{"compound": "ScCu4Sn", "space_group": "F-43m", "system": "Zn substituting for Cu, 1 in 16", "method": "DFT (PBEsol)", "substitutional energy [eV]": 0.32}
{"compound": "HfNi₂Si₂", "space_group": "#139", "system": "Na_Hf, sublattice concentration 1/5", "method": "PET-OMat-S (machine-learned potential)", "substitutional energy [eV]": 2.56}
{"compound": "TiPt₉Pd₂", "space_group": "#123", "system": "In_Pd, sublattice concentration 1/4", "method": "TM", "remark": "doubtful: it includes the strain energy of another functional's geometry", "substitutional energy [eV]": -1.33}
{"compound": "Ca3Ir2Si4", "space_group": "C2/m", "system": "Ta substituting for Ca (8-fold site), 1 in 9", "method": "AM05", "remark": "doubtful: it includes the strain energy of another functional's geometry", "substitutional energy [eV]": 1.80}
{"compound": "Mg3Cd4S6Se", "space_group": "Cm", "system": "Bi substituting for S (site 2 of 6), 1 in 12", "method": "SevenNet-0+D3(BJ) (machine-learned potential)", "substitutional energy [eV]": 3.20}
{"compound": "La₂Au₃AgSi₄", "space_group": "#115", "system": "In_Au (5-fold site), sublattice concentration 1/12", "method": "DFT (r2SCAN)", "substitutional energy [eV]": 1.38}
{"compound": "alpha-gallium sesquioxide", "system": "Nb_Ga, sublattice concentration 1/16", "method": "DFT (r2SCAN)", "substitutional energy [eV]": 0.76}
{"compound": "ZnIn6GeN8", "space_group": "Pm", "system": "Al substituting for In (site 6 of 6), 1 in 12", "method": "DFT (PBEsol)", "remark": "doubtful: it includes the strain energy of another functional's geometry", "substitutional energy [eV]": -2.72}
{"compound": "silver indium ditelluride", "space_group": "#122", "system": "Zn_In, sublattice concentration 1/8", "method": "SCAN+rVV10", "remark": "doubtful: it includes the strain energy of another functional's geometry", "substitutional energy [eV]": 0.36}
{"compound": "Y₆SbP₂S₃", "space_group": "#2", "system": "C_S (site 2 of 2), sublattice concentration 1/9", "method": "hybrid DFT (HSE06)", "substitutional energy [eV]": 3.68}
{"compound": "Ge11Si5", "space_group": "Cm", "system": "Sb substituting for Ge (site 8 of 11), 1 in 33", "method": "DFT (r2SCAN)", "substitutional energy [eV]": 1.17}
{"compound": "HfCuSn", "space_group": "P4/nmm", "system": "Mn substituting for Hf, 1 in 8", "method": "DFT (PBEsol)", "remark": "doubtful", "substitutional energy [eV]": 3.07}
{"compound": "strontium dialuminate", "space_group": "#15", "system": "P_Al (site 2 of 2), sublattice concentration 1/16", "method": "DFT (r2SCAN)", "substitutional energy [eV]": 5.26}
{"compound": "lithium niobate-type magnesium titanium trioxide", "system": "Zn_Mg, sublattice concentration 1/8", "method": "r2SCAN+D3(BJ)-ATM", "substitutional energy [eV]": 3.02}
{"compound": "LaZrN₂", "space_group": "#166", "system": "Mo_Zr, sublattice concentration 1/7", "method": "hybrid DFT (HSE06)", "substitutional energy [eV]": 3.93}
{"compound": "YZr₃Al₈", "space_group": "#156", "system": "Na_Zr (next to 12 Al, 3 Y and 1 Zr), sublattice concentration 1/9", "method": "OFR2", "remark": "doubtful: it includes the strain energy of another functional's geometry", "substitutional energy [eV]": 1.47}
{"compound": "La₂ScIr₄Sb₃", "space_group": "#21", "system": "Cu_Ir (site 1 of 3), sublattice concentration 1/12", "method": "optB88-vdW", "remark": "doubtful: it includes the strain energy of another functional's geometry", "substitutional energy [eV]": -0.14}
{"compound": "In3Ga3PAs5", "space_group": "Cm", "system": "Zn substituting for Ga (site 2 of 3), 1 in 9", "method": "DFT (LDA)", "remark": "doubtful: it includes the strain energy of another functional's geometry", "substitutional energy [eV]": 0.59}
{"compound": "Ti₂TaAlC₂", "space_group": "#164", "system": "N_C (next to 3 Ta and 3 Ti), sublattice concentration 1/16", "method": "DFT (r2SCAN)", "remark": "doubtful", "substitutional energy [eV]": -1.21}
{"compound": "Zr₂NbRh", "space_group": "#123", "system": "Ni_Rh, sublattice concentration 1/8", "method": "hybrid DFT (HSE06)", "substitutional energy [eV]": 1.33}
{"compound": "Tl2Au4S3", "space_group": "Pmmn", "system": "Ni substituting for Au (site 2 of 2), 1 in 16", "method": "MACE-MPA-0 (machine-learned potential)", "substitutional energy [eV]": 0.54}
{"compound": "In₄Ga₃Sb₇", "space_group": "#8", "system": "Ge_In (site 1 of 4), sublattice concentration 1/12", "method": "hybrid DFT (HSE06)", "remark": "doubtful", "substitutional energy [eV]": 1.11}
{"compound": "PH4I", "space_group": "P4/nmm", "system": "Sb substituting for P, 1 in 8", "method": "rVV10", "substitutional energy [eV]": 1.94}
{"compound": "BaYAgTe₃", "space_group": "#63", "system": "Cs_Ba, sublattice concentration 1/6", "method": "hybrid DFT (HSE06)", "remark": "doubtful: a missing or small moment may come from starting with too little spin, or none", "substitutional energy [eV]": 2.71}
{"compound": "magnesium orthovanadate", "space_group": "#166", "system": "P_O (3-fold site), sublattice concentration 1/32", "method": "DFT (r2SCAN)", "substitutional energy [eV]": 6.59}
{"compound": "niobium digermanide", "space_group": "#153", "system": "Pt_Ge, sublattice concentration 1/18", "method": "r2SCAN+SOC", "remark": "doubtful: it includes the strain energy of another functional's geometry", "substitutional energy [eV]": 0.18}
{"compound": "In₂GaP₂As", "space_group": "#164", "system": "Sn_As, sublattice concentration 1/4", "method": "r2SCAN+rVV10", "remark": "doubtful", "substitutional energy [eV]": 0.54}
{"compound": "ZrWMo₂S₈", "space_group": "#156", "system": "In_Mo (site 2 of 2), sublattice concentration 1/8", "method": "PET-OMat-S (machine-learned potential)", "remark": "doubtful: it includes the strain energy of another functional's geometry", "substitutional energy [eV]": 4.33}
{"compound": "Zr3Ta2AlC2", "space_group": "P3m1", "system": "Ga substituting for Al, 1 in 4", "method": "DFT (PBEsol)", "substitutional energy [eV]": -0.18}
{"compound": "HfTi2In", "space_group": "P4/mmm", "system": "Zn substituting for In, 1 in 8", "method": "SevenNet-0 (machine-learned potential)", "substitutional energy [eV]": 0.30}
{"compound": "LaCu4In", "space_group": "F-43m", "system": "Ba substituting for La, 1 in 4", "method": "PET-OMat-S+D3(BJ) (machine-learned potential)", "substitutional energy [eV]": 1.50}
{"compound": "Ca₂Rh₄GaSn₃", "space_group": "#21", "system": "Bi_Sn (4-fold site), sublattice concentration 1/9", "method": "r2SCAN+rVV10", "substitutional energy [eV]": 0.79}